First-principles data

KTe4 (P21/c) by r2SCAN meta-GGA => V/N 39.1 Å³/atom
defect chalcopyrite zinc aluminum telluride by HSE06 hybrid DFT => V/N 31.1 Å³/atom
tetragonal BeMgTe₂ (I4̄2d, no. 122) by r2SCAN+rVV10 => V/N 27.4 Å³/atom
rock-salt barium oxide (Fm3̄m, no. 225) by HSE06 hybrid DFT => V/N 21.1 Å³/atom